compound & symmetry & system & functional & remark & result & measured \\
\hline
Bi2Ti2O7 & P32 & - & r2SCAN with spin-orbit coupling & - & band gap with spin-orbit coupling in r2SCAN 2.89 eV & Bi2Ti2O7 (pyrochlore, Fd-3m): band gap = 2.8 eV (approximate) \\
HgGa2SiAs4 & I-42m & temperature: 300, grain: 50 & Boltzmann equation in PET-MAD, on a structure that the potential relaxed and DFT didn't & - & share of the lattice thermal conductivity that is tunnelling between modes at 300 K by the Boltzmann equation in a learned potential 1.01 %; share of the heat-carrying phonons' scattering that is by four-phonon collisions at 300 K by the Boltzmann equation in a learned potential 12.2 %; free path beyond which half of the heat is carried at 300 K by the Boltzmann equation in a learned potential 84.1 nm; lattice thermal conductivity along a at 300 K by the Boltzmann equation in a learned potential 9.25 W/(m K); lattice thermal conductivity along b at 300 K by the Boltzmann equation in a learned potential 9.25 W/(m K); lattice thermal conductivity along c at 300 K by the Boltzmann equation in a learned potential 7.71 W/(m K) & - \\
NaSc2PS2 & P-3m1 & - & r2SCAN+rVV10 & - & bulk modulus 69 GPa & - \\
YBe3O3F3 & R3 & - & r2SCAN & - & bulk modulus 125 GPa & - \\
Sc2ZrTe2 & I4/mmm & - & r2SCAN & the magnetic order is undecided & net moment 0.16 μB per atom & - \\
PaB12 & P63/mmc & (10-13)-oriented surface & r2SCAN & - & surface energy 2.38 J/m² & - \\
Mn3GeO8 & Cmmm & temperature: 300 & Boltzmann equation in r2SCAN & without scattering by spins & mean lattice thermal conductivity in r2SCAN at 300 K 43.4 W/(m K); lattice thermal conductivity in its worst direction at 300 K by the Boltzmann equation in r2SCAN 34.52 W/(m K); ratio of the best direction's lattice thermal conductivity to the worst's at 300 K by the Boltzmann equation in r2SCAN 1.68 & - \\
IrPt3Cu4As & Amm2 & - & r2SCAN & - & density 14.37 g/cm³; energy above competing phases 158 meV/atom; cohesive energy 4.81 eV/atom; states at Fermi level 0.49 per eV per atom & - \\
KY2CCl2 & P63/mmc & - & r2SCAN & - & energy of formation -1.57 eV per atom & - \\
yttrium oxide fluoride (YOF) & Pbca & - & r2SCAN & - & density 4.98 g/cm³; energy above competing phases 14 meV/atom; cohesive energy 6.79 eV/atom & YOF (rhombohedral, R-3m): density = 5.23 g/cm³ (powder, X-ray density, X-ray diffraction) \\
MgHf2CoNi2Sb3 & Cm & - & r2SCAN & - & net moment 0.00 μB per atom & - \\
ordered Cd0.5Zn0.5As0.5P0.5 & P212121 & - & r2SCAN & - & bulk modulus 69 GPa & - \\
HfZrO & P31m & - & PBEsol & - & resistivity at 300 K of a square wire 8 nm wide 38.6 μΩ cm & - \\
Mg3TaO2N2 & R-3m & - & r2SCAN & - & contrast of the reflectance between polarisations at 555 nm 15 points & - \\
CuNb2HS4 & Pmma & gap: HSE06, wavelength: 589, thickness: 30 & r2SCAN with independent particles and HSE06's gap & - & spread of the onset of absorption between polarisations 0.27 eV; absorption coefficient at 589 nm 11.33 per μm; limiting solar efficiency of a film 30 nm thick 10.9 %; electronic permittivity by independent particles 9.49 & - \\
LiBeP & R3m & - & r2SCAN+rVV10 & - & energy of formation -0.59 eV per atom & - \\
Pb2MgMnS2Br4 & P21/c & - & r2SCAN+U+rVV10 & - & energy of formation -1.16 eV per atom & - \\
Sr3LaBi3 & R3c & temperature: 600, bands: hse06, carriers: electrons, doping: 19 & phonons at Γ and the response to a field (r2SCAN+rVV10) & - & static permittivity, as AMSET was given it 23.1; polar phonon's effective energy 15 meV & - \\
TcOs2Al3Ge2 & P4/mmm & - & r2SCAN & - & bulk modulus 213 GPa & - \\
Ta2Pb2CS2 & R-3m & - & vdW-DF3-opt2 & - & density 10.23 g/cm³; energy above competing phases 64 meV/atom; states at Fermi level 0.41 per eV per atom & - \\
YWN3 & R3c & (10-14)-oriented surface & r2SCAN & - & surface energy 1.54 J/m² & - \\
Mn5Fe2 & C2/c & - & r2SCAN+DMFT at 600 K with a fixed double counting, paramagnetic, with an assumed rate for phonons & - & resistivity at 600 K by DMFT 100 μΩ cm; Seebeck coefficient at 600 K by DMFT 0.0 μV/K & - \\
ordered In0.5Al0.5F2 & Pnma & (010)-oriented surface & r2SCAN & - & ionization potential 4.68 eV & - \\
Zr3NbNi2 & Fd-3m & - & r2SCAN & - & density 7.51 g/cm³; energy above competing phases 102 meV/atom; cohesive energy 5.67 eV/atom; states at Fermi level 1.10 per eV per atom & - \\
Ca5La3Cu8O16 & P4/mmm & - & r2SCAN, from the optical spectrum & - & plasma energy of the free electrons 3.68 eV & - \\
KNiF5 & Pna21 & temperature: 300 & r2SCAN & - & lattice thermal conductivity along c at 300 K by the Boltzmann equation in r2SCAN 0.66 W/(m K) & - \\
ordered PrTa0.5Nb0.5O4 & C2 & - & HSE06 & - & density 6.99 g/cm³; energy above competing phases 3 meV/atom & - \\
Ti2NbN4 & Cmmm & (010)-oriented surface & PBEsol & - & surface energy 0.96 J/m² & - \\
K2BaBi2 & R-3m & - & HSE06+D3 & - & volume 36.8 Å³ per atom & - \\
LiCuO2 & P21/c & - & r2SCAN+U+rVV10 & - & volume 8.8 Å³ per atom & - \\
Zn6Ge5SiAs12 & I-4 & wavelength: 630, thickness: 500, diameter: 5, bias: 0, gap: HSE06, bands: semilocal & a photodiode's simulation (drift-diffusion, with HSE06's gap and AMSET on r2SCAN's bands) & - & photodiode bandwidth 152.94 GHz; quantum efficiency at 630 nm 95 %; bandwidth-efficiency product 144.86 GHz; saturation current density 28993.8 A/cm² & - \\
K4Sr3Bi(CO3)4SF3 & Pmm2 & - & HSE06 & - & calculated band gap 2.77 eV & - \\